Simulation summary

## PtSSe (P-3m1), P-3m1-type order, 12% pairs of dissimilar atoms
r²SCAN results
density of electronic states g(E) within roughly 0.4 eV on either side of the Fermi level: 0.163 states/eV per atom

## RuIr3O8 (R-3), -1.6% (0001) biaxial strain
PBE results
remark: doubtful
density of electronic states g(E) within roughly 0.4 eV on either side of the Fermi level: 0.590 states/eV per atom

## W3MoS4Te4 (Pm)
LAK results
density of electronic states g(E) within roughly 0.4 eV on either side of the Fermi level: 0.257 states/eV per atom

## HfZr2SnTe8 (Cm)
PBE+D3(BJ) results
density of electronic states g(E) within roughly 0.4 eV on either side of the Fermi level: 0.401 states/eV per atom

## Cd3Ge2MgO6 (P4mm), constrained to the Cd3Sn2MgO6 lattice
LDA+U results
remark: doubtful
density of electronic states g(E) within roughly 0.4 eV on either side of the Fermi level: 0.104 states/eV per atom

## Ti12BCSi4 (P-62m), +0.8% (0001) biaxial strain
PBE results
density of electronic states g(E) within roughly 0.4 eV on either side of the Fermi level: 0.625 states/eV per atom
elastic strain energy: 1.711 meV/atom
⟨σ∥⟩ (tension positive): 2.390 GPa

## Hf3Nb2Te10 (P-3m1)
PBE+D3(BJ) results
remark: doubtful: the average over energy may be far from the value at the Fermi level itself, and can even change the other way
density of electronic states g(E) within roughly 0.4 eV on either side of the Fermi level: 0.456 states/eV per atom

## TiMo2ReS8 (Pmm2)
PBE+D3(BJ) results
density of electronic states g(E) within roughly 0.4 eV on either side of the Fermi level: 0.442 states/eV per atom

## Ge2SbInTe5 (P3m1), P3m1-type order, 10% pairs of dissimilar atoms
r²SCAN+rVV10 results
density of electronic states g(E) within roughly 0.4 eV on either side of the Fermi level: 0.307 states/eV per atom
relative energy taking the P3m1 atomic ordering with 20% unlike-species pairs as zero: 7.596 meV/atom

## Ti5Ga4 (P63/mcm)
r²SCAN results
density of electronic states g(E) within roughly 0.4 eV on either side of the Fermi level: 0.989 states/eV per atom

## Fe2PtCo (Pmm2)
PW91 results
density of electronic states g(E) within roughly 0.4 eV on either side of the Fermi level: 1.027 states/eV per atom
spin polarization near the Fermi level: -35.30 %
maximum local spin moment: 2.720 μB

## ordered Ta0.5Nb0.5N (P-6), +3% equibiaxial strain in (0001), other strain components zero
PBEsol results
density of electronic states g(E) within roughly 0.4 eV on either side of the Fermi level: 0.139 states/eV per atom
elastic strain energy: 43.02 meV/atom
⟨σ∥⟩ (tension positive): 19.77 GPa